DFT results

Compound & Space group & Case & Method & Result \\
\hline
MgZn4O5 & I4/mmm & +0.75% biaxial strain in the (100) plane & rigid-ion Morse (force field) & volume 9.2 Å³/atom \\
In2Ga3AlAs6 & Pmm2 & - & HSE06 & calculated band gap 1.03 eV \\